amorphous InGaZnO4 (cooled at 270 K/ps), O atom (bonded to 1 In, 1 Ga and 2 Zn; 3.22 Å from the defect) at an O vacancy (charge 0; the missing O was bonded to 1 In and 2 Zn; nearest metals Zn at 1.7 Å, Zn at 1.7 Å, In at 2.5 Å, Ga at 3.6 Å and Zn at 3.6 Å) by r2SCAN meta-GGA (remark: such values missed their lab check; a learned potential made the glass) => ¹⁷O quadrupolar coupling constant C_Q -3.51 MHz, EFG asymmetry parameter η 0.86